Simulation summary

compound, space group, system, functional, remark, result
Zr at an Ru site in a-Ru70Ta30, -, mean value over the sites sampled, DFT-r2SCAN, a learned potential made the glass, q_Bader(Zr) 1.41 e; Bader volume of Zr 12.6 Å3; magnetic moment of Zr 0 μ_B; nearest-neighbor distance of Zr 2.56 angstrom
HfZrO4, "Pc, no. 7", "O-site N neighboring Hf-site Y (N_O–Y_Hf), polar orthorhombic phase, Hf and Zr in alternate (001) planes, charge 0, on the O site with 2 Zr at 2.04 to 2.16 Å and 1 Hf at 2.13 Å, atom: Zr with 6 O at 2.06 to 2.25 Å and 1 N at 2.15 Å, 2.2 Å from the defect", DFT-r2SCAN, -, net Bader charge on Zr in the ground state 2.59 e; Bader charge difference Δq of Zr (defective minus pristine crystal) -0.08 e